Formula & Space group & System & Method & Result \\
\hline
PtRu2GaAl2 & Cmmm & (100) surface, 4.2 Å film & DFT-PBE & surface energy γ 1.99 J m-2 \\
In$_2$AlAs$_2$Sb & Imm2, orthorhombic & - & DFT (LDA) & atomic volume 27.4 Å³/atom \\
NiSi & Pmmn & (100) surface, 7.4 Å film & DFT-PBEsol & electronic density of states near the Fermi level (within about 0.2 eV) 0.444 states/eV per atom \\
(110)-oriented CsCl-type MgRh surface & Pm$\bar{3}$m, cubic & slab thickness = 8.8 Å & rVV10 & electron work function 4.48 eV \\